First-principles data

compound, space group, case, functional, result
CaPbTe₂, P4/mmm, -, DFT (LDA), mean atomic volume 32 A^3/atom
In₅As₃Sb₂, R3m, -, HISS, mean atomic volume 30 A^3/atom
Na₂BaSrSb₂, P4̄m2, -, DFT (PBEsol), θD^el 171.8 K
Ti₂Se, P6₃/mmc, in the Hf₂Se lattice, DFT (LDA), "near-Fermi-level density of states (DOS, window half-width ≈ 0.2 eV) 0.792 states/eV per atom"